{"compound": "baddeleyite-type hafnia", "system": "In_Hf center, total magnetic moment 1 μB for q = 0 and 0 μB for q = -1", "method": "r2SCAN meta-GGA", "remark": "the same atoms are lower as another defect; depends on the cell's size; the host also self-traps holes; such energies were too low in their lab check", "vertical photoionisation energy for hole release from charge state 0 [eV]": 0.41}
{"compound": "monoclinic gallium(III) oxide", "system": "Cr_Ga center, Ga site, CN = 6 (O), d_avg = 2.00 Å, M = 1 μB (q = +2), 2 μB (q = +1), metastable at q = +2", "method": "DD-r2SCAN", "remark": "may be a broken-symmetry spin state; the host also self-traps holes; such values missed their lab check", "vertical photoionisation energy for hole release from charge state +2 [eV]": 2.33}
{"compound": "silicon-I", "system": "Al_Si–Au_Si, total magnetic moment 1 μB for q = -1 and 0 μB for q = -2", "method": "DD-r2SCAN", "remark": "such values missed their lab check", "vertical absorption energy for exciting an electron from the defect at charge -2 to the conduction band [eV]": 0.27, "photon energy of vertical emission on hole capture at charge -2, if radiative [eV]": 0.88, "vertical photoionisation energy for hole release from charge state -1 [eV]": 1.13}
{"compound": "monoclinic zirconium dioxide", "system": "Si_Zr center, total magnetic moment 1 μB for q = -1 and 0 μB for q = -2", "method": "HISS", "remark": "a lower electronic state was found; such values missed their lab check", "vertical absorption energy for exciting an electron from the defect at charge -2 to the conduction band [eV]": 1.79}
{"compound": "ordered Hf0.5Zr0.5O2", "space_group": "Pc", "system": "Y_Hf center, total magnetic moment 2 μB for q = +1 and 1 μB for q = 0, metastable configuration at q = 0", "method": "HSE06 hybrid DFT", "remark": "the same atoms are lower as another defect; the host also self-traps holes; such energies were too low in their lab check", "vertical photoionisation energy for hole release from charge state +1 [eV]": 1.88}